Computed values

We ran PBEsol ΔSCF on HSE06 geometries on a Si atom (bonded to 1 H at 1.46 Å, 2 O at 1.61 to 1.66 Å and 1 N at 1.73 Å; bonded to the added H; 1.8 Å into the amorphous SiO2 from the interface at the Si face (0001) of 4H-SiC) at an O vacancy with added 2 H (charge +2; 1.3 Å into the amorphous SiO2 from the interface at the Si face (0001) of 4H-SiC) in a stack of 4H-SiC substrate with its polar faces covered by nitrided SiO2 (remark: atoms' shifts narrowly missed their lab check; one small model of the interface; the frozen core made Si's shifts 12% too large in test molecules; includes this model's interface dipole) and found that its Si 2p binding energy shift with respect to the average in the interior of defect-free 4H-SiC is 1.73 eV, its Si 2p core-level shift in the initial-state approximation, relative to the average for atoms inside the 4H-SiC in the absence of the defect is 0.79 eV and its final-state shift ΔE_final(Si 2p) vs. the mean line inside defect-free 4H-SiC is 0.94 eV.

When the reaction Ni(iPr-amd)* + H* → Ni* + HiPr-amd* on Al-terminated Ni2Al3(10-11) (HiPr-amd: N,N'-diisopropylacetamidine, iPr-amd: N,N'-diisopropylacetamidinate) is calculated with rev-vdW-DF2 (remark: this method missed its lab check), the E_TS − E_IS, with the reactants adsorbed separately as the initial state is 1.74 eV.